[HSE06 on r2SCAN+rVV10 geometries] coherent, periodic (110) multilayer of perovskite-phase SrTiO₃ and SrHfO₃, 2/2 cation-layer stacking, stress-free (remark: not checked against measurements): ΔE vs. 0.5 SrTiO₃ (perovskite) + 0.5 SrHfO₃ (perovskite) = 68.9 meV per formula unit